Formula, Functional, Remark, Thermochemical threshold energy at 0 K [eV]
the gas-phase dissociative ionization e⁻ + MoCl5 → MoCl4 + Cl⁺ + 2 e⁻, CCSD(T)//ωB97X-D3(BJ), not checked against measurements; some of this molecule's thresholds have a large triples correction, 14.75
gas-phase dissociative electron attachment e⁻ + GeMeEt → GeMe⁻ + C2H5, CCSD(T)//ωB97X-D3(BJ), not checked against measurements, 1.77
electron-attachment-induced CO loss from gas-phase IrH(CO)2 giving IrH(CO)⁻, B2GP-PLYP-D3(BJ)//ωB97X-D3(BJ), "not checked against measurements; includes a large, rough spin-orbit shift", 0.10
gas-phase negative ion formation via e⁻ + B(CF3)Cl2 → B(CF3)Cl + Cl⁻, CCSD(T)//ωB97X-D3(BJ), not checked against measurements, 1.69